Calculated properties

PET-MAD-S 1.6 (machine-learned potential) gives tetragonal RbPb2I5 in I4/mcm an average volume per atom of 40.5 Å3/atom.
PET-MAD-S 1.6 (machine-learned potential) predicts that tetragonal CsY2CAs in P4mm (-1% biaxial strain in the (001) plane) has an average volume per atom of 34.3 Å3/atom.
DFT-LDA gives rhombohedral MoSeTe in R3m (+1% biaxial strain in the (0001) plane) an average volume per atom of 21.9 Å3/atom.
r2SCAN meta-GGA predicts that orthorhombic AlInGa2Sb4 in P222 has an average volume per atom of 24.6 Å3/atom.